Relaxed structures from a DFT study of the aqueous cleavage of the Si-N bond of Si(NH2)3-NH2 (a cluster model of silicon nitride) by acid hydrolysis with H3O⁺; no further explicit waters

They can include metastable forms and fragments. Learned potentials proposed many of the starting structures.

The reactants' complex (11 H, 4 N, 1 O and 1 Si atoms, charge +1, singlet), relaxed in B3LYP-D4 in a continuum of water:
17
pbc="F F F"
N -1.161 -0.06 -1.501
Si 0.203 -0.407 -0.586
N 1.054 -1.693 -1.279
N -0.206 -1.13 1.082
N 0.884 1.081 -0.073
O -1.17 2.38 1.508
H -1.691 0.802 -1.4
H -1.644 -0.757 -2.061
H 1.751 -2.222 -0.758
H 1.261 -1.695 -2.277
H -0.741 -2.005 1.004
H -0.77 -0.484 1.651
H 1.662 1.05 0.589
H 1.104 1.76 -0.805
H -0.439 1.986 0.975
H -0.729 2.75 2.288
H 0.63 -1.353 1.643

The products' complex (11 H, 4 N, 1 O and 1 Si atoms, charge +1, singlet), relaxed in B3LYP-D4 in a continuum of water:
17
pbc="F F F"
N 0.921 -0.196 1.516
Si -0.374 0.629 0.781
N -0.651 2.022 1.728
N 0.077 0.731 -0.899
N 0.583 -1.831 -1.961
O -1.843 -0.135 0.63
H 1.407 -0.958 1.05
H 1.006 -0.26 2.528
H 0.125 2.604 2.035
H -1.496 2.575 1.604
H -0.643 1.1 -1.523
H 0.942 1.242 -1.085
H 0.39 -0.85 -1.563
H 1.578 -2.061 -1.862
H 0.33 -1.863 -2.956
H 0.027 -2.529 -1.453
H -2.382 -0.219 1.43

An intermediate (11 H, 4 N, 1 O and 1 Si atoms, charge +1, singlet), relaxed in B3LYP-D4 in a continuum of water:
17
pbc="F F F"
N 0.118 1.553 0.594
Si 0.095 -0.076 0.047
N -1.614 -0.374 1.012
N 1.806 0.188 -0.878
N -0.632 -0.631 -1.409
O 0.895 -1.217 0.988
H 0.801 2.238 0.283
H -0.654 1.997 1.082
H -1.946 -1.342 0.937
H -2.371 0.218 0.654
H 2.143 -0.68 -1.306
H 2.542 0.493 -0.233
H -0.175 -0.581 -2.315
H -1.627 -0.807 -1.509
H -1.54 -0.171 2.015
H 0.398 -1.696 1.665
H 1.762 0.887 -1.627
